First-principles data

Within DFT-r2SCAN, SrRhZnIn in R3m, no. 160 is found to have a plasma frequency of 3.82 eV, a root-mean-square Fermi velocity of 4.03 ×10⁵ m/s, a resistivity–mean free path product (ρλ) of 18.0 ×10⁻¹⁶ Ω m², a lowest Drude plasma frequency of 1.65 eV, a maximum plasma frequency of 4.53 eV and a product of bulk resistivity and mean free path (ρ_0λ) along the optimal axis of 13.8 ×10⁻¹⁶ Ω m².
ordered Sr₀.₅Ca₂.₅Mg₂ in P4/mmm, no. 123 was studied in DFT-r2SCAN, where its plasma frequency equals 4.43 eV, its root-mean-square Fermi velocity equals 5.39 ×10⁵ m/s, its resistivity–mean free path product (ρλ) equals 14.8 ×10⁻¹⁶ Ω m², its lowest Drude plasma frequency equals 3.95 eV, its maximum plasma frequency equals 4.65 eV and its product of bulk resistivity and mean free path (ρ_0λ) along the optimal axis equals 14.1 ×10⁻¹⁶ Ω m².
HfNiPd₂ in P4/mmm, no. 123 was studied in DFT-r2SCAN, where its plasma frequency equals 2.56 eV, its root-mean-square Fermi velocity equals 5.33 ×10⁵ m/s, its resistivity–mean free path product (ρλ) equals 50.0 ×10⁻¹⁶ Ω m², its lowest Drude plasma frequency equals 2.50 eV, its maximum plasma frequency equals 2.69 eV and its product of bulk resistivity and mean free path (ρ_0λ) along the optimal axis equals 43.5 ×10⁻¹⁶ Ω m².
Within DFT-r2SCAN, Zr₅Pb₃Ge in P6₃/mcm, no. 193 is found to have a plasma frequency of 2.70 eV, a root-mean-square Fermi velocity of 3.30 ×10⁵ m/s, a resistivity–mean free path product (ρλ) of 23.8 ×10⁻¹⁶ Ω m², a lowest Drude plasma frequency of 2.18 eV, a maximum plasma frequency of 3.50 eV and a product of bulk resistivity and mean free path (ρ_0λ) along the optimal axis of 15.5 ×10⁻¹⁶ Ω m².
Within DFT-r2SCAN, ZrNb₂Ge in Cmcm, no. 63 is found to have a plasma frequency of 3.95 eV, a root-mean-square Fermi velocity of 4.54 ×10⁵ m/s, a resistivity–mean free path product (ρλ) of 16.0 ×10⁻¹⁶ Ω m², a lowest Drude plasma frequency of 2.38 eV, a maximum plasma frequency of 4.89 eV and a product of bulk resistivity and mean free path (ρ_0λ) along the optimal axis of 10.3 ×10⁻¹⁶ Ω m².
Within DFT-r2SCAN, NiRu₄P₃ in P6₃mc, no. 186 is found to have a plasma frequency of 4.40 eV, a root-mean-square Fermi velocity of 4.97 ×10⁵ m/s, a resistivity–mean free path product (ρλ) of 13.2 ×10⁻¹⁶ Ω m², a lowest Drude plasma frequency of 3.28 eV, a maximum plasma frequency of 4.87 eV and a product of bulk resistivity and mean free path (ρ_0λ) along the optimal axis of 10.9 ×10⁻¹⁶ Ω m².
Y2ScSb2 in P4/mbm was studied in r2SCAN+rVV10, where its plasma frequency equals 1.77 eV, its root-mean-square Fermi velocity equals 2.38 ×10⁵ m/s, its resistivity–mean free path product (ρλ) equals 41.1 ×10⁻¹⁶ Ω m², its lowest Drude plasma frequency equals 1.75 eV, its maximum plasma frequency equals 1.81 eV and its product of bulk resistivity and mean free path (ρ_0λ) along the optimal axis equals 34.3 ×10⁻¹⁶ Ω m².
Within DFT-r2SCAN, Y₄Pd₃Au in Pmm2, no. 25 is found to have a plasma frequency of 4.14 eV, a root-mean-square Fermi velocity of 4.86 ×10⁵ m/s, a resistivity–mean free path product (ρλ) of 15.2 ×10⁻¹⁶ Ω m², a lowest Drude plasma frequency of 3.09 eV, a maximum plasma frequency of 4.92 eV and a product of bulk resistivity and mean free path (ρ_0λ) along the optimal axis of 11.1 ×10⁻¹⁶ Ω m².